DFT results

Task: estimate the GGA-PBE result for Cl6CsRbTi (space group F-43m).
Answer: average volume per atom 31.3 Å³ per atom